At the a mean-field microkinetic model on optB88-vdW//rev-vdW-DF2 (worse than guessing on published processes) level, thermal ALD of NbSi2 on Si-terminated NbSi2(10-12) from NbH3Cp2, then SiH2I2 (doses: 10 Pa for 2 s then 100 Pa for 10 s, with 5 s purges) (remark: this model missed its lab check; the model has no sink for the precursor's carbon, so any that stays limits growth; saturation is unsure, as dense layers rebuild the surface; no growth of NbSi2, with solid SiC favoured; that may be false, as this functional puts deposition too far uphill) shows a net Nb loading per cycle at T = 400 °C of 0.00 atoms/nm² and a net Si loading per cycle at T = 400 °C of 0.00 atoms/nm².